## Bi8ZnNi3Mn16 (space group P422)
r2SCAN meta-GGA results
average volume per atom: 19.6 Å3/atom

## KLiO (space group P63/mmc)
HSE06 hybrid DFT results
average volume per atom: 13.7 Å3/atom